First-principles data

According to r2SCAN+SOC, the (100) surface of Y3CTe (Cmcm) (7.6 Å film) (remark: doubtful: it includes the strain energy of another functional's geometry) has an E_surf of 1.18 J/m².